DFT results

## WZ-ZnO(10-10) (clean surface + 11.9 H_ads per nm²), removal of one surface atom as H2O(g), 1.34 nm^2 surface supercell
HSE06//r2SCAN+rVV10 results
remark: not checked against measurements; an upper bound
minimum removal energy over the sites sampled, any ligands coming from the surface: 1.47 eV

## densified amorphous SiO2, one Ar atom, at one cell's bottleneck, in a ring of 10 Si and 10 O atoms, centred 1.99 Å from the nearest atom of the undisturbed glass, closest contact Ar to O 2.53 Å, at the transition state
r2SCAN+rVV10 results
remark: the glass is a bond-switching model
atoms-in-molecules (AIM) charge on argon: -0.01 e
maximum host-atom displacement: 0.67 Å
energy cost of deforming the glass: 1.26 eV

## AlH* → Al* + H* on Al-terminated Al3Ti(110)
optB88-vdW//rev-vdW-DF2 results
remark: this method puts whole depositions too far uphill
surface reaction energy ΔE, each adsorbate in its own cell: 0.07 eV

## the gas-phase dissociation AgCl → Ag + Cl
PBE0-D3(BJ)//ωB97X-D3(BJ) results
remark: not checked against measurements
bond dissociation energy at 0 K: 3.10 eV

## rock-salt magnesia, vanadium on the magnesium site, 1×10^20 uncharged defects per cm³, each with 3 unpaired electrons
r2SCAN + T-matrix and Boltzmann transport results
remark: this method missed its lab check; leaves out scattering by the defect's spin or reorientation
lattice thermal conductivity (T = 300 K, boundary mean free path Λb = 20 nm): 18.4 W/mK
lattice thermal conductivity (T = 300 K, boundary mean free path Λb = 100 nm): 29.7 W/mK
lattice thermal conductivity (T = 300 K, boundary mean free path Λb = 1000 nm): 40.1 W/mK

## Cl loss from SiCl2OCH(CH3)2* to give SiClOCH(CH3)2* and Cl* on Si-terminated C49-TiSi2(021) (a axis shortest, b axis longest)
r2SCAN+rVV10//rev-vdW-DF2 results
remark: not checked against measurements
surface reaction energy ΔE, each adsorbate in its own cell: -0.47 eV

## low-density a-InGaZnO4 model with ρ = 4.75 g·cm⁻³, Zn atom (bonded to 4 O; 2.99 Å from the defect) at an O vacancy (charge 0; the missing O was bonded to 1 In, 1 Ga and 2 Zn; nearest metals Zn at 2.1 Å, Ga at 2.2 Å, In at 2.3 Å, Zn at 2.4 Å and Zn at 3.0 Å)
r²SCAN results
remark: such values missed their lab check; a learned potential made the glass
C_Q (e²qQ/h) of ⁶⁷Zn: 30.4 MHz
EFG asymmetry parameter η: 0.46

## the reaction Ir(CH2CCH2)* → Ir* + CH2CCH2* on Si-terminated IrSi(011) (axes b < a < c)
optB88-vdW//rev-vdW-DF2 results
remark: the same calculation in rev-vdW-DF2 missed its lab check; DFT didn't follow the whole path
reaction barrier measured from the adsorbed reactant: 1.10 eV

## surface reaction NH3(ads) + Br(ads) → NH2(ads) + HBr(ads) on N-terminated ε-TaN(10-11)
rev-vdW-DF2 results
remark: this method missed its lab check; probably too high; only an estimate, as no saddle converged
activation barrier from reactants adsorbed at infinite separation: 2.04 eV

## H interstitial in an amorphous Ga-Zn mixed oxide (Ga:Zn = 2:1 by moles of metal), sample #1 (168 atoms), Fermi level at the CBM, relative to ½H2
DD-PBE0 results
remark: a learned potential made the glass; not checked against measurements
minimum formation energy among the sites for charge +1: 0.22 eV
defect formation energy at the lowest-energy site (q = -1, only the hydride counted for q = -1): -0.59 eV

## In2O3 (cubic, Ia-3) with a substitutional Sn content of 4.8×10²⁰/cm³ (1.56% of In lattice sites), dopants: neutral and periodic, site neighbors: 6 O, lattice: undoped r2SCAN, site symmetry: -3, SOC: off
TASK on r2SCAN geometries results
remark: not checked against measurements; another form is close in energy, and other methods may prefer it
v_doped/v_undoped (band velocity at the Fermi surface, supercell folding corrected): 1
retained spectral weight (unfolded band, Fermi surface): 98 %
Sn-projected weight of the band at EF: 1.8 %
Fermi-surface band character from the original atom on the dopant site, before substitution: 0.9 %

## second transition state in the aqueous cleavage of the Zr-O bond of Zr(OH)3-OSi(OH)3 (a cluster model of a silicate of Zr) by HCl, 3 further explicit waters, etchant at 1 mol/L, its parts already together, a path on which the metal first binds the new group; at this point: H transfer
B3LYP-D4/C-PCM results
length of the Zr–O bond to the leaving group: 2.236 Å
imaginary frequency magnitude: 594 cm^-1

## TiN(100) surface without adsorbates, reaction SiH4 → SiH3* + H* (dissociative adsorption), periodic surface cell, 1.16 nm²
r2SCAN+rVV10 results
remark: its electronic state is in doubt
transition-state interatomic distance of the Si–H bond broken in the reaction: 3.18 Å
lower bound on ν‡ (imaginary mode, absolute value): 335 cm^-1

## atomic C adsorbed on Rh(111) precovered with 6.0 N per nm², 1.01 nm² cell
RPBE//rev-vdW-DF2 results
remark: the same calculation in rev-vdW-DF2 missed its lab check on clean surfaces; the layer has a lower arrangement that the search missed
formation energy with CH4(g) and H2(g) as reference states: 2.57 eV
change in adsorbate binding energy from the clean surface (positive = weakened, negative = strengthened): 0.80 eV

## Al2O3 layer on the (0001) surface of Al0.25Ga0.75N, Al atom (bonded to 1 F at 1.69 Å, 2 O at 1.74 to 1.81 Å and 1 N at 1.82 Å; bonded to the added F; 0.7 Å into the amorphous Al2O3 from the interface at the N face (000-1) of Al0.25Ga0.75N) at an O vacancy with added 2 F (charge 0; 1.2 Å into the amorphous Al2O3 from the interface at the N face (000-1) of Al0.25Ga0.75N) in a stack
r2SCAN ΔSCF on HSE06 geometries results
remark: atoms' shifts narrowly missed their lab check; one small model of the interface; the glass has partly ordered; the frozen core made Al's shifts 12% off in test molecules
Al 2p BE shift vs. the same atom without the defect: 0.38 eV

## bare tungsten(110), reaction [C6H13S]* + HfCl4 → Cl* + [C6H13S]HfCl3 at a full inhibitor layer of hexanethiol (bound by HexSH → C6H13S* + ½ H2; 6.1 per nm²), simulation cell cross-section 1.48 nm²
optB88-vdW//r2SCAN+rVV10 results
remark: not checked against measurements
energy of the separated products relative to the separated reactants: 2.79 eV

## the gas-phase dissociative electron attachment e⁻ + AlCl(OMe) → Al(OMe) + Cl⁻
r2SCAN-D4//ωB97X-D3(BJ) results
remark: not checked against measurements
0 K thermochemical limit for the reaction: -0.30 eV

## silicon (100) surface, initially bare with p(2×2) buckled dimers, after adsorption of 6.8 × 10¹⁴ HBr molecules/cm², 1.18 nm^2 surface supercell
r2SCAN+rVV10 results
remark: a rebuilt layer, which a real surface needn't reach
q_Si from Bader analysis before modification, averaged over surface Si that will bond to 1 added H: -0.10 e
starting mean length of the surviving Si–Si back bonds at surface Si to which 1 added H will be bonded: 2.367 Å
dbb(Si–Si), mean over intact back bonds, after modification, surface Si bonded to 1 added H: 2.353 Å

## 3C-carborundum, Bi_{Si}, +1 charge state, excluding phonon scattering by free carriers
HSE06 (partly with r2SCAN force constants) + T-matrix and Boltzmann transport results
remark: the same calculation in r2SCAN missed its lab check on dopants that give free carriers; the defect's scattering is probably a little low; from a small supercell, whose images affect the defect strongly
number density of defects degrading the 300 K lattice thermal conductivity by 10%: 1.4e+18 per cm³
number density of defects degrading the 300 K lattice thermal conductivity by 50%: 3.5e+19 per cm³

## aqueous half-reaction [Pd(OH)3(H2O)3]⁺ + 2 H⁺ + 2 e⁻ ⇌ [Pd(OH)(H2O)3]⁺ + 2 H2O
ωB97M-V/C-PCM//B3LYP-D4 with no outer waters results
remark: the same calculation in ωB97M-V/SMD missed its lab check
standard half-cell reduction potential versus SHE: 1.69 V

## bare copper(111), reaction [C4H9S]* + AlCl3 → Cl* + [C4H9S]AlCl2* at a full inhibitor layer of butanethiol (bound by BuSH → C4H9S* + ½ H2; 6.1 per nm²), less one molecule per cell,, simulation cell cross-section 1.48 nm²
rev-vdW-DF2//r2SCAN+rVV10 results
remark: not checked against measurements; the top may be a constrained point on the way into the layer
transition-state energy relative to the separated reactants: -0.14 eV

## the gas-phase abstraction Rh(acac)(cod) + OH → Rh(CH3C(O)CHC(CH2)O)(cod) + H2O, acac: acetylacetonate, cod: 1,5-cyclooctadiene
ωB97X-D3(BJ) results
activation entropy at 298 K and 1 bar relative to the separated reactants on the doublet surface: -170.5 J/(mol K)
zero-point energy of the doublet transition state relative to the separated reactants: 2.7 kJ mol⁻¹

## cubic ruthenium monoaluminide (Pm-3m), argon diffusing interstitially, at 1 bar Ar, assuming a dilute solution and no compound formation
RPBE + harmonic transition-state theory on rescaled r2SCAN geometries and vibrations results
remark: not checked against measurements; the small cell strains the interstitial, raising its energy; the small cell strains the saddle, raising its energy; the barrier differs much at the rougher settings that chose the path; rough, as the barrier is comparable to kT
common logarithm of the permeability coefficient in atoms per metre per second at 100 °C: -144.3
common logarithm of the permeability coefficient in atoms per metre per second at 400 °C: -73.0
common logarithm of the permeability coefficient in atoms per metre per second at 800 °C: -39.9

## Mo(110), with half a layer of O in threefold hollows (2×1), surface Mo atom (bonded to O and 10 Mo, and to Cl of the adsorbate; 1.1 Å below the adsorbate-free surface's top heavy atom; one of 4 alike) beside reacted MoOCl4 (split into Cl3MoO (on Mo and O) and Cl (on Mo)), coverage 0.89 per nm²
r2SCAN+rVV10 results
remark: other products may be lower
Mo–O bond length: 2.15 Å
shortest Mo–Mo bond length: 2.57 Å
upper end of the Mo–Mo bond-length range: 3.24 Å
surface–adsorbate Mo–Cl bond length: 2.58 Å